Al_2 cluster on Si(111):H with each top-layer Si atom bonded to one H, lowest in energy among the flat-lying isomers | r²SCAN+rVV10 | shortest intracluster Al–Al distance: 2.67 Å | minimum distance to surface H atoms: 2.12 Å | cluster net charge from Bader analysis: 0.96 e | Hirshfeld-partitioned net spin moment on the supported cluster: 0.4 μB | adhesion energy relative to the free cluster frozen in its supported geometry (positive = bound): 1.02 eV
4-atom Al cluster on the TiN(111) surface terminated with a monolayer of O substituting for the next N layer, lowest in energy among the flat-lying isomers | r²SCAN+rVV10 (remark: an idealized termination) | shortest intracluster Al–Al distance: 2.69 Å | minimum distance to surface O atoms: 1.83 Å | cluster net charge from Bader analysis: 5.16 e | Hirshfeld-partitioned net spin moment on the supported cluster: 0.0 μB | adhesion energy relative to the free cluster frozen in its supported geometry (positive = bound): 8.82 eV
supported Al_4 cluster on a single layer of MoS₂, most stable three-dimensional or standing geometry | r²SCAN+rVV10 | shortest intracluster Al–Al distance: 2.50 Å | minimum distance to surface S atoms: 2.39 Å | cluster net charge from Bader analysis: 1.47 e | Hirshfeld-partitioned net spin moment on the supported cluster: 0.0 μB | adhesion energy relative to the free cluster frozen in its supported geometry (positive = bound): 1.86 eV
adsorbed Al2 cluster on the basal plane of monolayer 1T-PtSe₂, lowest in energy among the flat-lying isomers | r²SCAN+rVV10 | shortest intracluster Al–Al distance: 2.86 Å | minimum distance to surface Se atoms: 2.58 Å | cluster net charge from Bader analysis: 1.57 e | Hirshfeld-partitioned net spin moment on the supported cluster: 0.0 μB | adhesion energy relative to the free cluster frozen in its supported geometry (positive = bound): 2.61 eV
3-atom Al cluster on bare NiSi(010), in the setting Pnma, whose b is the shortest axis, lowest-energy motif found, surface reactions not excluded | r²SCAN+rVV10 (remark: may include a change of the surface itself; it reacts with the surface, and a lower structure may well be missing; the thin slab distorts; the surface is metastable, as it has a lower form) | shortest intracluster Al–Al distance: 3.12 Å | minimum distance to surface Ni atoms: 2.34 Å | cluster net charge from Bader analysis: 4.47 e | Hirshfeld-partitioned net spin moment on the supported cluster: 0.0 μB | adhesion energy relative to the free cluster frozen in its supported geometry (positive = bound): 10.29 eV
a 6-atom Al cluster on Ag(111), lowest flat-lying form | r²SCAN+rVV10 | shortest intracluster Al–Al distance: 2.68 Å | minimum distance to surface Ag atoms: 2.61 Å | cluster net charge from Bader analysis: 2.90 e | Hirshfeld-partitioned net spin moment on the supported cluster: 0.0 μB | adhesion energy relative to the free cluster frozen in its supported geometry (positive = bound): 9.66 eV
Al_4/θ-TaN(0001) with 1 ML NH occupying the next N sites, lowest in energy among the flat-lying isomers | PBEsol (remark: an idealized termination) | shortest intracluster Al–Al distance: 2.76 Å | minimum distance to surface N atoms: 1.93 Å | cluster net charge from Bader analysis: 4.69 e | Hirshfeld-partitioned net spin moment on the supported cluster: 0.3 μB | adhesion energy relative to the free cluster frozen in its supported geometry (positive = bound): 7.30 eV
Al_2 on hydroxylated α-Al₂O₃(0001) (15.3 bridging OH nm⁻²), lowest in energy among the flat-lying isomers | r²SCAN+rVV10 | shortest intracluster Al–Al distance: 2.70 Å | minimum distance to surface O atoms: 2.07 Å | cluster net charge from Bader analysis: 0.34 e | Hirshfeld-partitioned net spin moment on the supported cluster: 1.5 μB | adhesion energy relative to the free cluster frozen in its supported geometry (positive = bound): 1.54 eV
a 6-atom Al cluster on Ti(0001), lowest heaped or upright form | PBEsol (remark: the program warned about an electronic state; the slab's magnetism may be an artefact) | shortest intracluster Al–Al distance: 2.61 Å | minimum distance to surface Ti atoms: 2.66 Å | Hirshfeld-partitioned net spin moment on the supported cluster: 0.0 μB | adhesion energy relative to the free cluster frozen in its supported geometry (positive = bound): 12.89 eV
Al_4 supported on bare W₂N(001) with the tetragonal β-Mo₂N structure, lowest in energy among the flat-lying isomers | PBEsol (remark: the surface is metastable, as it has a lower form) | shortest intracluster Al–Al distance: 2.93 Å | minimum distance to surface N atoms: 1.94 Å | cluster net charge from Bader analysis: 3.05 e | Hirshfeld-partitioned net spin moment on the supported cluster: 0.0 μB | adhesion energy relative to the free cluster frozen in its supported geometry (positive = bound): 13.00 eV
graphene-supported Al_6 cluster, most stable three-dimensional or standing geometry | r²SCAN+rVV10 (remark: the program warned about an electronic state) | shortest intracluster Al–Al distance: 2.54 Å | minimum distance to surface C atoms: 3.44 Å | cluster net charge from Bader analysis: 0.06 e | Hirshfeld-partitioned net spin moment on the supported cluster: 2.0 μB | adhesion energy relative to the free cluster frozen in its supported geometry (positive = bound): 0.48 eV
Al_5/β-Mo₂N(001) (bare surface), lowest in energy among the flat-lying isomers | PBEsol | shortest intracluster Al–Al distance: 2.93 Å | minimum distance to surface N atoms: 1.93 Å | cluster net charge from Bader analysis: 3.14 e | Hirshfeld-partitioned net spin moment on the supported cluster: 0.0 μB | adhesion energy relative to the free cluster frozen in its supported geometry (positive = bound): 14.69 eV